{"compound": "(110) silicon with HfO2 over an interlayer of SiO2", "system": "O atom (bonded to 2 Si at 1.61 to 1.63 Å with an angle of 134°; 0.4 Å into the amorphous HfO2 from the SiO2/HfO2 interface nearest the channel's upper face) in a stack", "method": "hybrid DFT (HSE06)", "remark": "one small model of the interface", "intrinsic-atomic-orbital (IAO) charge of O (ground state) [e]": -0.91}
{"compound": "atomistic model 2 of SiO2 on the (001) surface of silicon", "system": "O atom (bonded to 2 Si at 1.61 to 1.62 Å with an angle of 136°; 2.1 Å from the defect's centre; 0.3 Å into the Si from the interface) at a regular Si-Si bond with added Cl (charge +1; 1.5 Å into the Si from the interface) in a stack", "method": "hybrid DFT (HSE06)", "remark": "one small model of the interface; the named bond stays whole, and another breaks", "intrinsic-atomic-orbital (IAO) charge of O (ground state) [e]": -0.91}
{"compound": "model of the nitrided SiO2–4H-SiC(11-20) interface", "system": "O atom (bonded to 2 Si at 1.62 to 1.63 Å with an angle of 130°; 0.6 Å into the amorphous SiO2 from the interface) in a stack", "method": "hybrid DFT (HSE06)", "remark": "one small model of the interface", "intrinsic-atomic-orbital (IAO) charge of O (ground state) [e]": -0.90}
{"compound": "orthorhombic Hf0.5Zr0.5O2(100) on amorphous SiO2", "system": "O atom (bonded to 2 Hf at 2.11 to 2.27 Å and 2 Zr at 2.15 to 2.22 Å; 2.5 Å from the defect's centre; 5.0 Å into the orthorhombic Hf0.5Zr0.5O2 from the interface) at an O vacancy (charge 0; 5.7 Å into the orthorhombic Hf0.5Zr0.5O2 from the interface) in a stack", "method": "hybrid DFT (HSE06)", "remark": "one small model of the interface; the alloy is an ordered stand-in", "intrinsic-atomic-orbital (IAO) charge of O (ground state) [e]": -0.79}